First-principles data

Crystal & Symmetry & System & Functional & Density of states within about 0.4 eV of the Fermi energy [states/eV per atom] \\
\hline
monoclinic Ba$_{2}$Si$_{5}$Sn$_{3}$Sr$_{2}$ & Cm & -3% biaxial strain in the (001) plane & PBE+SOC & 0.231 \\